H-covered Si(001)-2×1, band of the scissor of SiH2 bonded to two Si (one mode per cell) at the reacting site before the step H* + H* → H2(g) (with both atoms from the first of two neighbouring top atoms that aren't dimerised (SiH-H and GeH-H); each site atom also has an outer H), 2.4 nm² cell | rev-vdW-DF2 | harmonic frequency ω: 881 1/cm